Calculated properties

Calculations on anatase TiO2 with 1 Sn for Ti in 8 formula units ((001) film at -2% biaxial strain, space group P-42m, the ideal anatase cell's axes a ≤ b, single domain at 0 K and fixed strain) with DFT-PBEsol (remark: the same calculation in r2SCAN+rVV10 missed its lab check) yield an effective dielectric constant perpendicular to the film plane over a ±1 MV/cm field range of 23.7, an out-of-plane induced polarization at 1 MV/cm of 2.01 μC/cm² and an energy density ∫E dP on charging to 1 MV/cm along the surface normal of 0.99 J/cm³.
With r2SCAN+rVV10 with PBEsol's Born charges and ε∞, we obtain for the Ruddlesden-Popper phase Ba$_{2}$HfO$_{4}$ (coherent (001) film at +2% biaxial strain, one I4/mmm domain, ideal R-P cell axes chosen so that a ≤ b, 0 K, strain held constant) (remark: not checked against measurements; functionals give different space groups) an effective dielectric constant perpendicular to the film plane over a ±1 MV/cm field range of 16.9, an out-of-plane induced polarization at 1 MV/cm of 1.40 μC/cm² and an energy density ∫E dP on charging to 1 MV/cm along the surface normal of 0.70 J/cm³.
With DFT (LDA), we obtain for BaTiO$_{3}$ perovskite (2 Ga_Ti + 1 O vacancy per 8 f.u.) (lowest arrangement found, stress-free, space group P4mm, pseudocubic axes a ≤ b ≤ c, single domain at 0 K and fixed strain) (remark: the same calculation in r2SCAN+rVV10 missed its lab check; the cell is polar, so this may be a frozen ferroelectric's response) a b-axis relative permittivity between −1 and +1 MV/cm of 98.6, a b-axis polarisation at 1 MV/cm relative to zero field of 8.64 μC/cm² and an energy-storage density W at E = 1 MV/cm (E ∥ b) of 3.59 J/cm³.
Calculations on LaLuO$_{3}$ in its perovskite form ((001) film coherently strained by +1% in plane, P21/m, pseudocubic frame with a ≤ b, monodomain at 0 K and fixed strain) with r2SCAN+rVV10 with PBEsol's Born charges and ε∞ (remark: not checked against measurements) yield an effective dielectric constant perpendicular to the film plane over a ±1 MV/cm field range of 26.6, an out-of-plane induced polarization at 1 MV/cm of 2.27 μC/cm² and an energy density ∫E dP on charging to 1 MV/cm along the surface normal of 1.15 J/cm³.